## gas-phase reaction WBr5 → WBr4 + Br
PBE0-D3(BJ) results
remark: spin-orbit coupling is treated only roughly
W-Br distance to the leaving ligand in the reactant: 2.453 Å
total Wiberg-Mayer bond order to the leaving ligand: 0.91
relaxed force constant of the bond that breaks: 180 N/m
Bader charge on the leaving ligand in the reactant: -0.43 e
electronic dissociation energy to unrelaxed fragments: 271 kJ/mol